gaseous LaCl2(OiPr), name: dichloro(isopropoxo)lanthanum by ωB97M-V//ωB97X-D3(BJ) => cation relaxation energy (E_relaxed − E_neutral geometry) -0.81 eV, anion relaxation energy (E_relaxed − E_neutral geometry) -0.07 eV
gaseous MoCl5(AsH3), name: (arsine)pentachloromolybdenum by ωB97M-V//ωB97X-D3(BJ) => energy change on geometry relaxation after vertical ionization of the neutral (cation breaks into loosely associated fragments) -1.17 eV, anion relaxation energy (E_relaxed − E_neutral geometry) -0.44 eV
gaseous ZnO, name: zinc monoxide by ωB97M-V//ωB97X-D3(BJ) (remark: spin-contaminated; not a one-electron transition, so may not be a spectrum's first strong band; the neutral has a lower form) => cation relaxation energy (E_relaxed − E_neutral geometry) -0.05 eV
gaseous Zr(MeCp)2Me, name: methylbis(methylcyclopentadienyl)zirconium by ωB97M-V//ωB97X-D3(BJ) => cation relaxation energy (E_relaxed − E_neutral geometry) -0.04 eV
gaseous FeBr, name: iron monobromide by ωB97M-V//ωB97X-D3(BJ) (remark: a ground state's spin is unsure) => cation relaxation energy (E_relaxed − E_neutral geometry) -0.15 eV, anion relaxation energy (E_relaxed − E_neutral geometry) -0.04 eV
gaseous Mo(PF3), name: (trifluorophosphine)molybdenum by ωB97M-V//ωB97X-D3(BJ) (remark: a ground state's spin is unsure) => cation relaxation energy (E_relaxed − E_neutral geometry) -0.68 eV
gaseous GeF(NH2), name: amidofluorogermanium by ωB97M-V//ωB97X-D3(BJ) => cation relaxation energy (E_relaxed − E_neutral geometry) -0.73 eV
gaseous NH2Br, name: bromoamine by ωB97M-V//ωB97X-D3(BJ) => cation relaxation energy (E_relaxed − E_neutral geometry) -0.65 eV
gaseous SbMe3, name: trimethylantimony by ωB97M-V//ωB97X-D3(BJ) => cation relaxation energy (E_relaxed − E_neutral geometry) -0.52 eV
gaseous ZnMe(iPr), name: isopropyl(methyl)zinc by ωB97M-V//ωB97X-D3(BJ) => cation relaxation energy (E_relaxed − E_neutral geometry) -0.56 eV
gaseous BrCl, name: bromine monochloride by ωB97M-V//ωB97X-D3(BJ) => cation relaxation energy (E_relaxed − E_neutral geometry) -0.10 eV, anion relaxation energy (E_relaxed − E_neutral geometry) -1.47 eV
gaseous GaMe(OMe)2, name: dimethoxo(methyl)gallium by ωB97M-V//ωB97X-D3(BJ) => cation energy change on optimisation from the neutral molecule's geometry (cation isomerises) -1.22 eV
gaseous C6HF5, name: pentafluorobenzene by ωB97M-V//ωB97X-D3(BJ) => cation relaxation energy (E_relaxed − E_neutral geometry) -0.36 eV
gaseous FeO(OH), name: hydroxooxoiron by ωB97M-V//ωB97X-D3(BJ) (remark: a ground state's spin is unsure; spin-contaminated) => cation relaxation energy (E_relaxed − E_neutral geometry) -0.57 eV
gaseous Ir(Me-amd)(CO), name: carbonyl(N,N'-dimethylacetamidinato)iridium by ωB97M-V//ωB97X-D3(BJ) => cation relaxation energy (E_relaxed − E_neutral geometry) -0.33 eV, energy of the relaxed, rearranged anion relative to the anion at the neutral geometry -0.44 eV
gaseous CuI, name: copper monoiodide by ωB97M-V//ωB97X-D3(BJ) => cation relaxation energy (E_relaxed − E_neutral geometry) -0.01 eV, anion relaxation energy (E_relaxed − E_neutral geometry) -0.07 eV
gaseous Ga(vinyl)2, name: divinylgallium by ωB97M-V//ωB97X-D3(BJ) => cation relaxation energy (E_relaxed − E_neutral geometry) -1.20 eV, anion relaxation energy (E_relaxed − E_neutral geometry) -0.49 eV
gaseous GaH3, name: gallium trihydride by ωB97M-V//ωB97X-D3(BJ) => energy change on geometry relaxation after vertical ionization of the neutral (cation breaks into loosely associated fragments) -0.96 eV, anion relaxation energy (E_relaxed − E_neutral geometry) -0.09 eV
gaseous InHEt, name: ethylhydridoindium by ωB97M-V//ωB97X-D3(BJ) => cation relaxation energy (E_relaxed − E_neutral geometry) -1.00 eV, anion relaxation energy (E_relaxed − E_neutral geometry) -0.39 eV
gaseous TaO(OH), name: hydroxooxotantalum by ωB97M-V//ωB97X-D3(BJ) (remark: spin-contaminated) => cation relaxation energy (E_relaxed − E_neutral geometry) -0.13 eV, anion relaxation energy (E_relaxed − E_neutral geometry) -0.17 eV
gaseous Al(vinyl)Cl2, name: dichloro(vinyl)aluminium by ωB97M-V//ωB97X-D3(BJ) => cation relaxation energy (E_relaxed − E_neutral geometry) -0.86 eV
gaseous BF(NH2), name: amidofluoroboron by ωB97M-V//ωB97X-D3(BJ) => cation relaxation energy (E_relaxed − E_neutral geometry) -1.62 eV, anion relaxation energy (E_relaxed − E_neutral geometry) -0.23 eV
gaseous BH(OH)2, name: dihydroxyborane by ωB97M-V//ωB97X-D3(BJ) => cation relaxation energy (E_relaxed − E_neutral geometry) -0.89 eV
gaseous MoO2(NEt2), name: (diethylamido)dioxomolybdenum by ωB97M-V//ωB97X-D3(BJ) => cation relaxation energy (E_relaxed − E_neutral geometry) -0.32 eV, anion relaxation energy (E_relaxed − E_neutral geometry) -0.15 eV
gaseous InCl3(PMe3), name: trichloro(trimethylphosphine)indium by ωB97M-V//ωB97X-D3(BJ) => energy change on geometry relaxation after vertical ionization of the neutral (cation breaks into loosely associated fragments) -1.08 eV
gaseous GaMe(OMe), name: methoxo(methyl)gallium by ωB97M-V//ωB97X-D3(BJ) => cation relaxation energy (E_relaxed − E_neutral geometry) -1.11 eV, anion relaxation energy (E_relaxed − E_neutral geometry) -0.38 eV
gaseous InMe2(NH2), name: amidodimethylindium by ωB97M-V//ωB97X-D3(BJ) => cation relaxation energy (E_relaxed − E_neutral geometry) -0.73 eV
gaseous AlMe2(OAc), name: (acetato)dimethylaluminium by ωB97M-V//ωB97X-D3(BJ) => cation relaxation energy (E_relaxed − E_neutral geometry) -0.81 eV
gaseous CuCp(CNMe), name: (cyclopentadienyl)(methyl isocyanide)copper by ωB97M-V//ωB97X-D3(BJ) => cation relaxation energy (E_relaxed − E_neutral geometry) -0.12 eV
gaseous MoO2ClI, name: chloroiododioxomolybdenum by ωB97M-V//ωB97X-D3(BJ) => cation relaxation energy (E_relaxed − E_neutral geometry) -0.26 eV, anion relaxation energy (E_relaxed − E_neutral geometry) -0.58 eV
gaseous Si3H8, name: trisilane by ωB97M-V//ωB97X-D3(BJ) => cation relaxation energy (E_relaxed − E_neutral geometry) -0.82 eV
gaseous Zr(SH)4, name: tetrakis(sulfanyl)zirconium by ωB97M-V//ωB97X-D3(BJ) => cation relaxation energy (E_relaxed − E_neutral geometry) -0.82 eV, anion relaxation energy (E_relaxed − E_neutral geometry) -0.57 eV